Computed values

[DD-RSH-CAM] rhombohedral FOY in R-3m, no. 166, point defect Pb(Y) (remark: spin-orbit coupling matters here, and is left out; the host's gap may be too wide; this method missed its lab check): transition level ε(+/-) measured from the VBM = 3.58 eV, transition level ε(+/-) measured down from the CBM = 4.95 eV
[r²SCAN+rVV10] polar orthorhombic (Pca21) Hf0.5Zr0.5O2 with Al on 6.25% of the cation sites, Ti on 3.12% of the cation sites and compensating vacancies on 1.56% of the O sites, stress-free, one quasi-random Zr15Hf14Al2TiO63 cell, uniform polarization reversal through the tetragonal structure (remark: the tetragonal structure is distorted): V‡ per cation site = 33.28 Å^3, calculated VBM–CBM gap (at the transition state) = 3.50 eV
[harmonic transition-state theory on RPBE//rev-vdW-DF2] scission of SiH3CH3* into CH3* and SiH3* on Si-terminated MoSi2 (112) in its tetragonal form, precovered with 19.4 Mo atoms per nm², supercell area of 1.24 nm²: log10 of the reaction probability per incident gas molecule at 300 °C = 0.0
[HSE06 on r²SCAN geometries] amorphous In-Ga-Zn oxide (In:Ga:Zn = 1:3:2), O atom (bonded to 1 In, 1 Ga and 1 Zn; 3.22 Å from the defect) at interstitial H (charge -1; as H on metal; nearest metals Zn at 1.8 Å, In at 2.0 Å, Zn at 2.0 Å, Ga at 3.1 Å and Zn at 3.6 Å) (remark: such values missed their lab check; a learned potential made the glass; usually not the lowest form at this charge; includes a lasting rearrangement of the glass): ¹⁷O quadrupolar coupling constant C_Q = 5.31 MHz